Ba3 Hf2 O9 Sc1 (P-3m1) by r2SCAN → density of states within about 0.4 eV of the Fermi level 0.619 states/eV per atom
In1 Nb4 Se4 Te4 (F-43m), neutral Nb-site vacancy, pure-element reservoirs, 52-atom supercell by HSE06 (remark: doubtful: it includes the strain energy of another functional's geometry) → formation energy 2.56 eV
S1 Zn1 (P3m1), substitutional Se on the Zn site (site 1 of 8), site fraction 1/24 by r2SCAN (remark: doubtful: a label or description may not fit the structure that was computed) → mean distance from the doped site to its 4 nearest neighbours 2.637 Å
Hf2 S4 Se2 Zr1 (C2), sheet, 2-layer slab by HSEsol → ionization potential 6.67 eV
Se6 Ti1 Zr2 (P-31m), sheet, 2-layer slab by r²SCAN+D3(BJ) → electron affinity 5.35 eV
In4 Ir1 Rh2, (10-11) film, about 8 Å thick, orientation given in the ordered crystal's axes, with lead in place of the outermost indium by PBEsol → density of states within about 0.2 eV of the Fermi level 0.613 states/eV per atom
Co1 Fe2 Ni3 (P-3m1), (11-20) surface plane, 6.2-Å-thick slab by r2SCAN → surface energy 2.34 J/m²
Sr2IrIn2 (C2/m) by MACE-MPA-0 (machine-learned potential) → bulk modulus 38 GPa
Ac1 Cs1 Te2 (R-3m), (11-20) surface plane, 7.2-Å-thick slab by r2SCAN → surface energy 0.50 J/m²
Au2 Ca2 Zn1, (100) film, ~11 Å thick, indexed on the ordered crystal's axes by PBEsol (remark: doubtful) → density of states within about 0.2 eV of the Fermi level 0.451 states/eV per atom
In2 Ni1 Pd9 (P4/mmm), substitutional Cu on the Pd site (site 3 of 4), site fraction 1/18 by HSE06 → density of states within about 0.4 eV of the Fermi level 0.431 states/eV per atom
ε-FeSi-type NiSi, substitutional Cr on the Si site, site fraction 1/16 by PBEsol → density of states within about 0.4 eV of the Fermi level 0.396 states/eV per atom, spin polarisation near the Fermi level -4.39 %, net spin moment of the cell 3.609 μB, largest spin moment on one atom 2.760 μB
Ta2W3S8Se2 (Cm), sheet, 1 layer by r2SCAN → electron affinity 5.55 eV
CdHg7Te8 (Cm), Se substituting for Te (site 3 of 8), 1 in 24 by BEEF-vdW (remark: doubtful: it includes the strain energy of another functional's geometry) → substitution energy -0.04 eV
Cd1 Se1 (Fm-3m), substitutional Li on the Cd site, site fraction 1/16 by vdW-DF → calculated gap between filled and empty levels 0.000 eV
Ag1 Cu2 P1 S4 (Pmn21), substitutional Ti on the P site, site fraction 1/4 by HSE06 → calculated widest gap near the Fermi level 2.318 eV, calculated gap between filled and empty levels 0.000 eV
CoPtCu (P4mm), (110) surface, 5.7 Å film by WC → work function 5.11 eV
Hf1 S4 Sn1 (C2/c), sheet, 1 layer thick by r²SCAN+D3(BJ) → ionization potential 7.04 eV
Sn6Ge9Si (Cm), neutral Sn vacancy (site 1 of 6), 32-atom cell by TPSS → density of states within about 0.4 eV of the Fermi level 0.213 states/eV per atom
La4GeBiTe2 (P2/m), Sr substituting for La (next to 1 Bi, 2 Ge and 3 Te), 1 in 16 by HSE06 → density of states within about 0.4 eV of the Fermi level 0.245 states/eV per atom
Co3 La2 Ru1 (P63/mmc), substitutional Ag on the Ru site, site fraction 1/6 by r2SCAN → substitution energy 0.70 eV
In1 Ta3 (P4/mmm), (110) surface plane, 4.8-Å-thick slab by PBEsol → calculated band gap 0.00 eV
F3 Gd1 (Pnma), (010) surface plane, 10.4-Å-thick slab by r2SCAN → ionization potential 9.31 eV
Ti5 V7 (P-3m1), (10-10) surface plane, 4.3-Å-thick slab by HSE12s → calculated band gap 0.00 eV